{"formula": "gas-phase DEA reaction GaCl(PH3) + e⁻ → Ga(PH3)⁻ + Cl", "xc": "B2GP-PLYP-D3(BJ)//ωB97X-D3(BJ)", "remark": "not checked against measurements", "thermodynamic threshold energy at 0 K [eV]": 4.41}
{"formula": "the gas-phase reaction GaH3(PMe3) → GaH3 + PMe3", "xc": "ωB97M(2)//PBE0-D3(BJ)", "remark": "this method missed its lab check", "BDE at 298 K [kJ mol⁻¹]": 97.7}
{"formula": "post-reaction complex of the ligand exchange AlH(CH3)2 + Zn(C2H5)2 → Al(C2H5)(CH3)2 + ZnH(C2H5) in the gas phase", "case": "spin singlet", "xc": "ωB97X-D3(BJ)", "Al-H internuclear distance for the bond broken in going from reactants to products [Å]": 1.79, "bond order (Mayer) of the Al–H bond broken on going from reactants to products": 0.34, "Zn-C internuclear distance for the bond broken in going from reactants to products [Å]": 3.57, "bond order (Mayer) of the Zn–C bond broken on going from reactants to products": 0.00, "distance between the Al and C atoms that become bonded in the reaction [Å]": 1.96, "Al-C Mayer bond order (bond formed by the reaction)": 1.02}
{"formula": "Ti segregant at the Ta-terminated Rh(111)/WC-type TaN(0001) coincidence interface", "case": "1 solute per 1.00 nm², 16:13 surface unit cell match, twist angle 13.9°, TaN strain 1.5% and 1.5%", "xc": "RPBE", "remark": "not checked against measurements; an idealized interface, with no sites tried inside the TaN", "segregation energy at the most stable site, relative to a substitutional site in bulk Rh (negative = favorable segregation) [eV]": 0.15}
{"formula": "SiHF* → SiH* + F* on the Si-terminated Mo5Si3(110) surface", "xc": "optB88-vdW//rev-vdW-DF2", "remark": "the same calculation in rev-vdW-DF2 missed its lab check", "activation energy from the adsorbed reactant [eV]": 0.83}
{"formula": "aqueous-phase Si–F hydrolysis of Si(OH)2F-F by H2O", "case": "in neat water with 3 additional explicit waters, associative route", "xc": "DLPNO-CCSD(T)/CBS//B3LYP-D4 plus ωB97M-V/SMD solvation", "remark": "this method missed its lab check", "ΔG_PC relative to isolated reactants (T = 25 °C) [kJ mol⁻¹]": 25.9}
{"formula": "amorphous Al2O3 with 7.2 OH/nm²", "case": "reaction [C4H9O3P]H* + MoF6 → [C4H9O3P]MoF5* + HF at a full inhibitor layer of butylphosphonic acid (bound by BuPO3H2 + OH* → PC4H10O3* + H2O; 5.4 per nm²), 1.11 nm² supercell", "xc": "r2SCAN+rVV10", "remark": "one patch of a glass that a learned potential made; the reference layer relaxed to a lower form; the slab has a lower form", "Bader charge of the reacting O atom at the transition state [e]": -1.34, "Bader charge of the reacting H atom at the transition state [e]": 0.70, "Bader charge of the reacting Mo atom at the transition state [e]": 3.14, "Bader charge of the reacting F atom at the transition state [e]": -0.69}
{"formula": "InGaZnO4 quenched into the amorphous state at 3 K ps⁻¹", "case": "O atom (neighbours Zn at 1.84 Å (which has 4 O), Ga at 1.88 Å (5 O), In at 2.14 Å (6 O); 2.32 Å from the defect) at an O vacancy (charge 0; the missing O was bonded to 1 In, 1 Ga and 2 Zn; nearest metals Ga at 1.6 Å, Zn at 1.9 Å, Zn at 2.5 Å, In at 2.5 Å and Ga at 3.5 Å)", "xc": "DFT (r2SCAN)", "remark": "not checked against measurements; a learned potential made the glass; with the core hole its sign may differ", "ΔE_B(O 1s, initial state) with respect to the pristine-film O average [eV]": -0.56, "initial-state O 1s core-level shift (CLS) from the same atom's binding energy in the pristine structure [eV]": 0.35}
{"formula": "second transition state in the aqueous cleavage of the Si-N bond of Si(OH)3-NHSiH3 (a cluster model of silicon nitride) by water (helped by ethylenediamine)", "case": "3 further explicit waters, etchant at 1 mol/L, associative path; at this point: H transfer", "xc": "ωB97M-V/SMD//B3LYP-D4", "WBI of the Si–N bond to the leaving group": 0.48, "central Si atomic charge (IAO) [e]": 1.82, "partial charge on the leaving nitrogen from intrinsic atomic orbital analysis [e]": -1.06}
{"formula": "bare W(110) surface", "case": "ordered monolayer of the phosphonic acid C11H25O4P (R-PO(OH)2 → RPO3H* + ½ H2, R = 11-hydroxyundecyl), molecular coverage 4.72 nm⁻², 1 per periodic cell", "xc": "rev-vdW-DF2", "number of gauche torsions along the tails, N_g [per cell]": 0, "⟨N_bonds⟩ (molecule–surface) [per molecule]": 3, "mean d(O_mol–W_surf) [Å]": 2.27}
{"formula": "otherwise bare Ge(001)-2×1 with a single-atomic-layer Si termination", "case": "reaction Cl* + H* → HCl(g) (recombinative desorption) at neighbouring atoms of two dimers in one row (Si-Cl and Si-H), 2.56 nm² surface cell", "xc": "rev-vdW-DF2//r2SCAN+rVV10", "remark": "r2SCAN+rVV10 missed its lab check on barriers; a state with two lone dangling bonds may have a lower, spin-polarized form; the saddle may be that of another motion", "activation energy E_a [eV]": 1.97, "reverse reaction barrier relative to the adsorbed product state [eV]": 0.04, "overall activation energy, largest rise from any state to a later one, with desorption included [eV]": 2.27}
{"formula": "Ta", "sg": "Im-3m, cubic", "case": "suspended (110)-oriented film, 0.7 nm in thickness,, 3 atomic layers thick, top surface covered by an ordered nitrogen overlayer at 6.5 atoms nm⁻², T = 300 K, current ∥ [001]", "xc": "RPBE on rescaled r2SCAN geometries", "remark": "not checked against measurements", "ballistic conductance per unit width at E − E_F = -0.2 eV [G₀/nm]": 10.2, "ballistic conductance per unit width at E − E_F = -0.1 eV [G₀/nm]": 10.0, "ballistic conductance per unit width at E − E_F = +0.1 eV [G₀/nm]": 10.0, "ballistic conductance per unit width at E − E_F = +0.2 eV [G₀/nm]": 10.3}
{"formula": "amorphous multicomponent oxide with In, Ga and Zn cations in a mole ratio of 1:4:1", "case": "Ga atom (with a share of the trapped electrons; neighbours O at 1.90, 1.91 and 1.98 Å; nearest metal Ga at 2.67 Å; 1.31 Å from the defect) at an O vacancy (charge 0; the missing O was bonded to 1 In and 2 Ga; nearest metals Ga at 1.3 Å, Ga at 1.7 Å, In at 2.5 Å, Ga at 3.1 Å and Ga at 3.4 Å)", "xc": "HSE06 ΔSCF on r2SCAN geometries", "remark": "not checked against measurements; a learned potential made the glass", "Ga 2p XPS binding energy shift vs. the mean over Ga atoms in the defect-free film [eV]": -0.07}
{"formula": "HfZrO4", "sg": "Pc, monoclinic", "case": "Fe hopping between interstitial positions, an ordered alloy, path: the lowest for long-range travel along one line, charge +3", "xc": "DFT-PBEsol", "remark": "a change of spin could lower the barrier; a rival form or path lies close; the supercell may bias an open shell's anisotropy; not checked against measurements", "strain derivative of the migration barrier for biaxial strain in the (001) plane (tensile positive) [meV/%]": 53, "strain sensitivity of the diffusion (migration) barrier, ∂E_m/∂ε, uniaxial stress along [100], tension positive [meV/%]": 40}
{"formula": "fluorinated wurtzite ZnO(10-10), with 11.9 F per nm²", "case": "ligand transfer F* + GaCl3 → Cl* + GaFCl2, which hands Cl to a top Zn atom (originally bonded to 4 F and 1 O), 1.34 nm² cell", "xc": "HSE06-D3(BJ)//r2SCAN+rVV10", "remark": "not checked against measurements; the surface is metastable, as it has a lower form", "E_ads before reaction (negative = bound) [eV]": -1.15, "reaction energy from the separated reactants to the separated products, in the surface's lowest form found [eV]": -0.27}
{"formula": "GeSi3", "sg": "P-4m2, tetragonal", "case": "interstitial Mo (Mo_i), alloy with ordered site occupancies, growth conditions best suited to forming the defect, μ_Mo − μ_Mo(elemental) = -1.41 eV", "xc": "r2SCAN with HSE06 band edges", "remark": "a lower state may be missing; not checked against measurements", "formation energy at the VBM for charge state 0 [eV]": 3.93, "ΔH_f (E_F = E_VBM + E_g/2) [eV]": 3.93}